Simulation summary

compound & case & method & remark & result \\
\hline
gaseous WOCl3(OMe2) & name: trichloro(dimethyl ether)oxotungsten & ωB97M-V//ωB97X-D3(BJ) & not checked against measurements; a ground state's spin is unsure & adiabatic electron affinity E$_{ea}$ 1.77 eV \\
gaseous GeMe(NH2) & name: amido(methyl)germanium & B2GP-PLYP-D3(BJ)//ωB97X-D3(BJ) & not checked against measurements; more diffuse functions might bind the anion more; the ion is at best metastable & adiabatic electron affinity E$_{ea}$ -0.08 eV; anion VDE 0.19 eV \\